Calculated properties

Calculations on CaMgZn2Se4 [Imm2] with DFT-PBEsol yield an effective mass of electrons of 0.16 m_e. With DFT (LDA), we obtain for ScPS4 [P-1] (biaxially strained by -2.25% in the (001) plane) an effective mass of electrons of 0.97 m_e.